Ge3C2Si (P63/mmc, no. 194) was studied in SevenNet-l3i5 (machine-learned potential), where its bulk modulus equals 124 GPa. Within PBE, SrCeO3 (strontium cerate) (P3m1, no. 156) (-4.5% biaxial (0001) strain at constant perpendicular cell length) (remark: without LO-TO splitting) is found to have a top optical phonon of 523 cm⁻¹. Sr3FeNb2O9 (P-3m1, no. 164) was studied in r2SCAN, where its net moment equals 0.3 μB per atom. Within PBEsol, a 2D sheet of SnSe (tin selenide) (ε_biax = -2% in plane) is found to have a lowest optical phonon at the zone centre (negative if imaginary) of 45.67 cm⁻¹.